Computed values

## wurtzite AlN alloyed with Ca and Sn at 25% and 25% of the cation sites, respectively, fully relaxed, single Al₂₄Ca₁₂Sn₁₂N₄₈ SQS
r2SCAN+rVV10 results
average Born effective charge of Al perpendicular to the c axis: 2.60 e
mean Z*_33 of Al (3 ∥ c): 2.70 e
average Born effective charge of Ca perpendicular to the c axis: 2.13 e
mean Z*_33 of Ca (3 ∥ c): 2.20 e
average Born effective charge of Sn perpendicular to the c axis: 3.24 e
mean Z*_33 of Sn (3 ∥ c): 3.40 e